YPdAl5 (P4/mmm) | PBEsol | elastic constant C33 195.5 GPa | elastic constant C44 58.23 GPa | Poisson's ratio (Hill average) 0.229 | longitudinal speed of sound in a polycrystal 6.437 km/s | transverse speed of sound in a polycrystal 3.817 km/s | elastic Debye temperature 480.5 K
KNa2Ag3SbP (R3m) | PBEsol | elastic constant C33 49.82 GPa | elastic constant C44 17.62 GPa | Poisson's ratio (Hill average) 0.277 | longitudinal speed of sound in a polycrystal 3.331 km/s | transverse speed of sound in a polycrystal 1.851 km/s | elastic Debye temperature 211.5 K
Ba3Lu2O7 (I4/mmm) | HSE06 | elastic constant C33 170.2 GPa | elastic constant C44 29.33 GPa | Poisson's ratio (Hill average) 0.314 | longitudinal speed of sound in a polycrystal 4.623 km/s | transverse speed of sound in a polycrystal 2.408 km/s | elastic Debye temperature 312.7 K
Ag5AuCu2 (I4/mmm) | PBEsol | elastic constant C33 170.1 GPa | elastic constant C44 62.61 GPa | Poisson's ratio (Hill average) 0.355 | longitudinal speed of sound in a polycrystal 4.074 km/s | transverse speed of sound in a polycrystal 1.930 km/s | elastic Debye temperature 259.6 K